Simulation summary

Compound & System & Functional & Remark & Result \\
\hline
bare (110)-oriented molybdenum surface & C atom (bonded to 3 H and N; one of 3 alike) of intact adsorbed AlH3(NMe3), coverage 0.89 per nm² & PBEsol ΔSCF on r²SCAN+rVV10 geometries & its lab check passed, but had no case like this; at best metastable, as a reacted form is lower; the hole is probably overscreened in this small cell; a charge-transfer final state, so the main line may lie higher & C 1s core-level binding energy relative to E$_{F}$ (calibrated against one experimental peak) 287.39 eV \\
bare NiSi(010), in the setting Pnma, whose b is the shortest axis & C atom (bonded to H, 2 C and Hf; one of 5 alike) of intact adsorbed HfCp(NMe2)3, coverage 0.44 per nm² & PBEsol ΔSCF on r²SCAN+rVV10 geometries & its lab check passed, but had no case like this; the thin slab distorts; the surface is metastable, as it has a lower form; a charge-transfer final state, so the main line may lie higher & C 1s core-level binding energy relative to E$_{F}$ (calibrated against one experimental peak) 285.29 eV \\
TaN(100) (cubic, clean, distorted) & C atom (bonded to 2 H, C and Al) of intact adsorbed AlEt3, coverage 0.65 per nm² & RPBE ΔSCF on r²SCAN+rVV10 geometries & its lab check passed, but had no case like this; the thin slab distorts; the surface is metastable, as it has a lower form; the slab is probably too thin, so it may be 0.4 eV off; the hole is probably overscreened in this small cell & C 1s core-level binding energy relative to E$_{F}$ (calibrated against one experimental peak) 284.57 eV \\
bare (111)-oriented platinum surface & C atom (in C11H10Co2O5; bonded to O and Co; C-O 1.14 Å, C-Co 1.75 Å) of the adsorbed product of the step CCTBA → CO* + C11H10Co2O5* (CCTBA dissociates at its Co-C bond), coverage 0.94 per nm² & PBEsol ΔSCF on r²SCAN+rVV10 geometries & its lab check passed, but had no case like this; the program warned about the relaxation's electronic state; the product may have lower forms & C 1s core-level binding energy relative to E$_{F}$ (calibrated against one experimental peak) 285.80 eV \\
clean MgO(100) surface & C atom (bonded to 3 H and N; one of 8 alike) of intact adsorbed Sn(NMe2)4, coverage 0.71 per nm² & HSE06 ΔSCF on r²SCAN+rVV10 geometries & its lab check passed, but had no case like this & C 1s core-level binding energy (CLBE, from the surface's pre-adsorption vacuum level, aligned to one measured peak) 290.20 eV \\
clean amorphous Al$_{2}$O$_{3}$ surface & C atom (in C3H9Si; bonded to 3 H and Si; one of 3 alike) of reacted SiMe3Cl (split into C3H9Si (on O) and Cl (on Al)), coverage 0.90 per nm² & HSE06 ΔSCF on r²SCAN+rVV10 geometries & its lab check passed, but had no case like this; one small patch, and a learned potential made the glass; other products may be lower & C 1s core-level binding energy (CLBE, from the surface's pre-adsorption vacuum level, aligned to one measured peak) 289.67 eV \\
monoclinic ZrO$_{2}$(-111) hydroxylated to 4.5 bridged OH groups/nm² & C atom (bonded to 3 H and C; C-C 1.53 Å) of intact adsorbed AlEt3, coverage 0.75 per nm² & PBEsol ΔSCF on r²SCAN+rVV10 geometries & its lab check passed, but had no case like this; a bond of the surface opens & C 1s core-level binding energy (CLBE, from the surface's pre-adsorption vacuum level, aligned to one measured peak) 289.26 eV \\
OH- and H-passivated Si(100)-2×1 (one of each per dimer, OH lining one side of the row and H the other) & C atom (in a molecule with no bond to the surface; bonded to 3 H and Si; one of 3 alike) of intact adsorbed SiMe3(OEt), coverage 0.85 per nm² & HSE06 ΔSCF on r²SCAN+rVV10 geometries & its lab check passed, but had no case like this; the surface is metastable, as it has a lower form & C 1s core-level binding energy (CLBE, from the surface's pre-adsorption vacuum level, aligned to one measured peak) 289.54 eV \\
bare W(110) & C atom (bonded to 3 H and N; one of 6 alike) of intact adsorbed ZrCp(NMe2)3, coverage 0.88 per nm² & r²SCAN ΔSCF on r²SCAN+rVV10 geometries & its lab check passed, but had no case like this; partly dissociated, with a bond stretched by over 18% & C 1s core-level binding energy relative to E$_{F}$ (calibrated against one experimental peak) 285.57 eV \\
a-SiO$_{2}$ with 2.1 OSiMe3/nm² and 2.1 OH/nm² & C atom (in C11H20O2; bonded to 2 C and O) of reacted 2,2,6,6-tetramethyl-3,5-heptanedione (enol) (turned into C12H23O2 (with CH3 from the slab, on Si)), coverage 0.69 per nm² & r²SCAN ΔSCF on r²SCAN+rVV10 geometries & its lab check passed, but had no case like this; one small patch, and a learned potential made the glass; the surface is metastable, as it has a lower form; other products may be lower & C 1s core-level binding energy (CLBE, from the surface's pre-adsorption vacuum level, aligned to one measured peak) 290.53 eV \\
amorphous Ta2O5 with 4.7 OH per nm² & C atom (in C8H19N2Ta; bonded to 2 H, N and C; C-N 1.47 Å, C-C 1.52 Å) of the adsorbed product of the step O-H* + O-Ta(NtBu)(NEt2)2* → (O)2Ta(NtBu)(NEt2)* + HNEt2 (earlier: Ta(NtBu)(NEt2)3 binds at O-H and loses NEt2 as HNEt2), coverage 0.79 per nm² & r²SCAN ΔSCF on r²SCAN+rVV10 geometries & its lab check passed, but had no case like this; one small patch, and a learned potential made the glass; the surface is metastable, as it has a lower form; the product may have lower forms & C 1s core-level binding energy (CLBE, from the surface's pre-adsorption vacuum level, aligned to one measured peak) 290.04 eV \\
clean β-Ga$_{2}$O$_{3}$(010) surface & C atom (in C4H10AlO; bonded to 3 H and C; 2.6 Å above the adsorbate-free surface's top heavy atom) of reacted AlMe2(OiPr) (split into C4H10AlO (on Ga and O) and CH3 (on Ga)), coverage 0.73 per nm² & PBEsol ΔSCF on r²SCAN+rVV10 geometries & its lab check passed, but had no case like this; the surface is metastable, as it has a lower form; other products may be lower & C 1s core-level binding energy (CLBE, from the surface's pre-adsorption vacuum level, aligned to one measured peak) 290.30 eV \\